## Ag4In3Sn2Sb [P3m1]
MS0 results
density of electronic states g(E) within roughly 0.2 eV on either side of the Fermi level: 0.371 states/eV per atom

## WCo2Ni2Al5 [R3m]
PBEsol+DMFT results
maximum dynamically screened moment of a d shell in the paramagnetic state: 0.274 Bohr magnetons
maximum instantaneous local moment of a d shell: 1.352 Bohr magnetons
quasiparticle mass enhancement: 1.276

## ZrTiGe2O8 [I-4]
HSE06 results
atomic volume: 9.9 A^3/atom

## ScTiSnN [P-6m2]
MACE-MPA-0 (machine-learned potential) results
atomic volume: 15.8 A^3/atom

## CaCu2O3 [Pmmn], +3% strain along [100], no Poisson relaxation
r2SCAN results
density of electronic states g(E) within roughly 0.4 eV on either side of the Fermi level: 0.290 states/eV per atom
strain-induced change in total energy: 7.215 meV atom⁻¹
uniaxial stress (tension positive): 6.056 GPa

## BaMoV2O8 [P-3m1]
PBEsol results
maximum site-projected spin moment: 0.991 Bohr magnetons

## C6H4S4 [P21/c]
LDA results
calculated bandgap: 1.23 eV

## Ta4Mo3 [I4/mmm]
revTPSS results
formation enthalpy: -0.17 eV/atom

## AlGa3Si4O14 [P1]
PBEsol results
formation enthalpy: -2.57 eV/atom

## CsCu2P [I41/amd], at 2 GPa
PET-MAD-S 1.6 (machine-learned potential) results
atomic volume: 28.3 A^3/atom

## Pb2HgSn3S6 [C2/m]
PBEsol results
energy at which optical absorption first reaches 10 per micrometre: 0.884 eV
reflectance R at λ = 589 nm: 50.97 %
real refractive index (589 nm): 4.720
optical constant k at λ = 589 nm: 2.406
real refractive index (193 nm): 1.042
optical constant k at λ = 193 nm: 1.656

## Nb2MoO8 [Cmm2], (001) in-plane biaxial strain of +1%
SCAN results
average electron effective mass: 1.62 m_e